Q: What does rVV10 give for MgTiPd2 in Fm-3m?
A: The formation energy is -0.59 eV per atom.

Q: What does MACE-MPA-0 (machine-learned potential) give for Ba3GaO5 in I4/mcm?
A: The formation energy is -2.41 eV per atom.

Q: What does DFT (PBEsol) give for Ti2MoSi in P42/mmc?
A: The formation energy is -0.49 eV per atom.

Q: What does r²SCAN+SOC give for Hg4SSe3 in Cm?
A: The formation energy is -0.27 eV per atom.

Task: estimate the MACE-MPA-0 (machine-learned potential) result for ScIrSn in F-43m.
Answer: formation energy -0.70 eV per atom

Task: estimate the MS-B86bl result for Ir7Ga in Fm-3m (remark: doubtful: it includes the strain energy of another functional's geometry).
Answer: formation energy -0.07 eV per atom

Q: What does SevenNet-l3i5 (machine-learned potential) give for KMg4SbBi2 in P4/mmm?
A: The formation energy is -0.35 eV per atom.

Task: estimate the PET-OMAD-S (machine-learned potential) result for InAlPAs in P-4m2.
Answer: formation energy -0.33 eV per atom

Q: What does DFT-LDA give for InBNAs in R3m?
A: The formation energy is 0.08 eV per atom.

Q: What does DFT (r2SCAN) give for MgSnPAs in I212121?
A: The formation energy is -0.41 eV per atom.

Q: What does DFT-LDA give for Ti4Si2CN in P-3m1 (remark: doubtful: it includes the strain energy of another functional's geometry)?
A: The formation energy is -1.27 eV per atom.

Task: estimate the DFT-LDA result for copper aluminium diselenide (CuAlSe2) in P42/m.
Answer: formation energy -0.45 eV per atom